1. monoclinic ZrO2 in P21/c, Ta on Zr's site next to interstitial H, charge +1, spin 1/2, about C1 symmetry, nucleus: Zr with 7 O at 2.05 to 2.25 Å, 3.4 Å from the atom with the most spin: HSE (remark: hardly checked against measurements for such a metal; this charge is never the stable one; the isotropic part is numerically unsure by about 3 MHz; the isotropic part lacks core polarization) principal ⁹¹Zr hyperfine value (smallest in size) -11.5 MHz, principal ⁹¹Zr hyperfine value (middle in size) -12.6 MHz, principal ⁹¹Zr hyperfine value (largest in size) -13.7 MHz